Compound, Space group, Case, Method, Remark, Calculated largest energy gap near the Fermi level [eV], Calculated energy separation between the highest filled and lowest empty states [eV], Cell spin magnetic moment [μB], Largest local magnetic moment (spin contribution) [μB], measured
PtS, P42/mmc, "Mo substituting for Pt, 1 in 16", hybrid DFT (HSE06), doubtful: the cell's symmetry or starting geometry may have kept it from a lower structure, 0.423, 0.423, 0.000, 0.002, "PtS (tetragonal, B17, P42/mmc): band gap 0.64 eV (polycrystal, thermal gap, p-type)"